DFT results

Task: estimate the GGA-PBEsol result for the (100) surface of Ga2AsSb (space group Pmn21) (10.4 Å film).
Answer: γ_surf 0.58 J m-2

Q: What does OFR2 give for Fe3Ga2 (space group R-3m)?
A: The theoretical band-gap energy is 0.00 eV.

Task: estimate the N12 result for Cd6 Se5 Te1 (101̄0) (space group P31m) (13.1 Å thick film).
Answer: VBM depth below vacuum 5.42 eV

Q: What does r²SCAN give for Pt1 Rh1 Sr4 (001) (space group C2/c) (11.1 Å thick film)?
A: The workfunction is 2.62 eV.